According to r²SCAN + harmonic transition-state theory, an O vacancy near the interface of amorphous Al2O3 on amorphous InGaZnO4 (2.4 Å into the amorphous InGaZnO4 from interface 1, total charge +2, reaction: H in the O vacancy + H on a nearby anion → the vacancy + H2) (remark: one path at one site in one model; only H's modes are counted, with one too many at the saddle; no tunnelling; not checked against measurements) has a factor by which the reverse reaction is faster with hydrogen than with deuterium at 125 °C of 1.3 and a factor by which the reverse reaction is faster with hydrogen than with deuterium at 400 °C of 1.2.

At the r²SCAN + harmonic transition-state theory level, a Ge2O≡Si• center near the interface of HfO2/SiO2 with Si0.75Ge0.25(001) coherently strained to Si (0.4 Å into the Si0.75Ge0.25 from interface 4, the lower (001) face of Si0.75Ge0.25 against SiO2, total charge 0, reaction: among the atoms of Si-Cl + H2O, a step that breaks Si-Cl and forms Si-O, Hf-Cl and Cl-H) (remark: one path at one site in one model; a more direct path may be much lower; only H's modes are counted, with one too many at the saddle; no tunnelling; not checked against measurements) shows a factor by which the reverse reaction is faster with hydrogen than with deuterium at 125 °C of 0.6 and a factor by which the reverse reaction is faster with hydrogen than with deuterium at 400 °C of 0.7.

According to r²SCAN + harmonic transition-state theory, a Si dangling bond (backed by three O) near the interface of SiO2 on Si(001) (model 2) (2.6 Å into the amorphous SiO2 from interface 1, total charge 0, reaction: Si• + H2 → Si-H + H) (remark: one path at one site in one model; the products have a lower arrangement; only H's modes are counted; no tunnelling; the same calculation in HSE06 missed its lab check) has a factor by which the reverse reaction is faster with hydrogen than with deuterium at 125 °C of 1.9 and a factor by which the reverse reaction is faster with hydrogen than with deuterium at 400 °C of 1.6.

At the r²SCAN + harmonic transition-state theory level, a dangling bond on an As atom bonded to one Al, one Ga and one In, near the interface of Al2O3 with As-terminated In0.5Ga0.5As(001) (1.0 Å into the In0.5Ga0.5As from interface 2, the lower As-terminated (001) face of In0.5Ga0.5As against Al2O3, total charge 0, reaction: As• + H2 → As-H + H) (remark: one path at one site in one model; the released atom ends up bonded, not free; the end is hardly a minimum; only H's modes are counted, with one too many at the saddle; no tunnelling; not checked against measurements) shows a factor by which the reverse reaction is faster with hydrogen than with deuterium at 125 °C of 1.6 and a factor by which the reverse reaction is faster with hydrogen than with deuterium at 400 °C of 1.3.

According to r²SCAN + harmonic transition-state theory, a Si dangling bond (backed by two Si and one Ge, a centre of the Pb family) near the interface of SiO2 on biaxially strained Si0.75Ge0.25(001) (in-plane lattice constant of Si) (0.9 Å into the Si0.75Ge0.25 from interface 1, total charge 0, reaction: Si-H + HF → Si-F + H2) (remark: one path at one site in one model; the products have a lower arrangement; only H's modes are counted; no tunnelling; not checked against measurements) has a factor by which the reverse reaction is faster with hydrogen than with deuterium at 125 °C of 2.0 and a factor by which the reverse reaction is faster with hydrogen than with deuterium at 400 °C of 2.0.

At the r²SCAN + harmonic transition-state theory level, a regular C-C bond near the SiO2/4H-SiC interface (polar faces, model 4) (1.1 Å into the 4H-SiC from interface 1, the Si face, (0001), of 4H-SiC against SiO2, total charge 0, reaction: C-C + HCl → C-Cl + H-C) (remark: one path at one site in one model; the end is hardly a minimum; only H's modes are counted, with one too many at the saddle; no tunnelling; not checked against measurements) shows a factor by which the reverse reaction is faster with hydrogen than with deuterium at 125 °C of 1.1 and a factor by which the reverse reaction is faster with hydrogen than with deuterium at 400 °C of 1.1.

According to r²SCAN + harmonic transition-state theory, an O vacancy near the interface of amorphous Al2O3 on amorphous InGaZn4O7 (2.6 Å into the amorphous InGaZn4O7 from interface 2, total charge +2, reaction: H in the O vacancy + H on a nearby anion → the vacancy + H2) (remark: one path at one site in one model; only H's modes are counted; no tunnelling; not checked against measurements) has a factor by which the reverse reaction is faster with hydrogen than with deuterium at 125 °C of 2.3 and a factor by which the reverse reaction is faster with hydrogen than with deuterium at 400 °C of 2.0.

At the r²SCAN + harmonic transition-state theory level, oxygen vacancy (V_O) close to the interface between amorphous Al2O3 and amorphous In3GaZn2O8 (0.4 Å into the amorphous Al2O3 from interface 2, total charge +1, reaction: H in the O vacancy → the vacancy + H on a nearby anion) (remark: one path at one site in one model; the products have a lower arrangement; only H's modes are counted; no tunnelling; not checked against measurements) shows a factor by which the reverse reaction is faster with hydrogen than with deuterium at 125 °C of 4.5 and a factor by which the reverse reaction is faster with hydrogen than with deuterium at 400 °C of 2.5.

At the r²SCAN + harmonic transition-state theory level, a Si dangling bond (backed by three Si, a model of the Pb1 centre) near the interface of Si4O5N2 layer on Si(001) (1.0 Å into the Si from interface 2, total charge +1, reaction: Si-H + H in a bond of the channel → bare Si + H2) (remark: one path at one site in one model; the H2 is bound to the site; only H's modes are counted; no tunnelling; the same calculation in HSE06 missed its lab check) shows a factor by which the reverse reaction is faster with hydrogen than with deuterium at 125 °C of 2.4 and a factor by which the reverse reaction is faster with hydrogen than with deuterium at 400 °C of 2.0.

According to r²SCAN + harmonic transition-state theory, an O vacancy near the interface between monoclinic HfO2(001) and amorphous SiO2, HfO2 on top (2.2 Å into the amorphous SiO2 from interface 1, total charge 0, reaction: among the atoms of Si-Si + a free H atom, a step that breaks Si-Si and Si-O and forms Si-H) (remark: one path at one site in one model; a more direct path may be much lower; only H's modes are counted; no tunnelling; not checked against measurements) has a factor by which the reverse reaction is faster with hydrogen than with deuterium at 125 °C of 4.3 and a factor by which the reverse reaction is faster with hydrogen than with deuterium at 400 °C of 2.3.

At the r²SCAN + harmonic transition-state theory level, V_O near the a-Al2O3/bixbyite-In2O3(001) interface (2.5 Å into the bixbyite In2O3 from interface 2, total charge +1, reaction: H in the O vacancy → the vacancy + H on a nearby anion) (remark: one path at one site in one model; the products have a lower arrangement; only H's modes are counted; no tunnelling; not checked against measurements) shows a factor by which the reverse reaction is faster with hydrogen than with deuterium at 125 °C of 5.4 and a factor by which the reverse reaction is faster with hydrogen than with deuterium at 400 °C of 2.8.

According to r²SCAN+rVV10 + harmonic transition-state theory, an S vacancy near the interface of amorphous HfO2 on one-layer MoS2 (1.5 Å into the monolayer MoS2 from interface 1, total charge +1, reaction: H in the S vacancy → the vacancy + H on a nearby anion) (remark: one path at one site in one model; the products have a lower arrangement; only H's modes are counted; no tunnelling; not checked against measurements) has a factor by which the reverse reaction is faster with hydrogen than with deuterium at 125 °C of 3.3 and a factor by which the reverse reaction is faster with hydrogen than with deuterium at 400 °C of 2.2.

According to r²SCAN + harmonic transition-state theory, Si_2O≡Si dangling bond near the Si(001)/HfSiO4 interface (0.6 Å into the Si from interface 2, the lower (001) face of Si against HfSiO4, total charge +1, reaction: Si-H + H on an anion → bare Si + H2) (remark: one path at one site in one model; only H's modes are counted; no tunnelling; the same calculation in HSE06 missed its lab check) has a factor by which the reverse reaction is faster with hydrogen than with deuterium at 125 °C of 1.5 and a factor by which the reverse reaction is faster with hydrogen than with deuterium at 400 °C of 1.6.